DFT results

Task: estimate the DFT-r2SCAN result for Sb incorporated on the Ca sublattice in fluorite calcium fluoride (remark: this charge state isn't settled).
Answer: distance from the Sb atom to its nearest neighbour, F (charge -2) 2.17 Å, displacement of the Sb atom from the lattice site (charge -2) 0.83 Å, distance from the Sb atom to its nearest neighbour, F (charge -3) 2.31 Å, displacement of the Sb atom from the lattice site (charge -3) 1.00 Å, distance from the Sb atom to its nearest neighbour, Ca (charge -4) 3.07 Å and displacement of the Sb atom from the lattice site (charge -4) 1.02 Å

Task: estimate the DD-RSH-CAM result for Sb incorporated on the Al sublattice in alpha-aluminum fluoride in R3̄c.
Answer: distance from the Sb atom to its nearest neighbour, F (charge -3) 2.01 Å, displacement of the Sb atom from the lattice site (charge -3) 1.28 Å, distance from the Sb atom to its nearest neighbour, F (charge -4) 2.00 Å and displacement of the Sb atom from the lattice site (charge -4) 1.30 Å